Calculated properties

We ran r2SCAN molecular dynamics on the recoil ejection of NH2 from the surface of NH2/H-terminated GaN(10-10) surface, with one NH2 atop every topmost Ga and one H atop every topmost N (kick along the outward normal to the group NH2 as a whole, which has 1 N-Ga bond to the surface and whose N lies 0.73 Å below the highest atom, 0.99 nm² cell at 0 K, one trajectory after a recoil of 4.192 eV) and found that its mag. moment on the NH2 (atomic spheres, 7.94 fs) is 0.00 Bohr magnetons, its mag. moment on the NH2 (atomic spheres, 16.9 fs) is 0.00 Bohr magnetons, its mag. moment on the NH2 (atomic spheres, 30.4 fs) is 0.40 Bohr magnetons, its mag. moment on the NH2 (atomic spheres, 48.4 fs) is 0.54 Bohr magnetons, its mag. moment on the NH2 (atomic spheres, 70.9 fs) is 0.58 Bohr magnetons and its mag. moment on the NH2 (atomic spheres, 97.9 fs) is 0.60 Bohr magnetons.